Computed values

Ca₂Cu₂Sn (space group No. 71)
functional: r2SCAN
interband imaginary permittivity ε″ at 0.5 eV: 16
interband imaginary permittivity ε″ at 0.75 eV: 20
interband imaginary permittivity ε″ at 1 eV: 22
interband imaginary permittivity ε″ at 1.25 eV: 37
interband imaginary permittivity ε″ at 1.5 eV: 36
interband imaginary permittivity ε″ at 2 eV: 19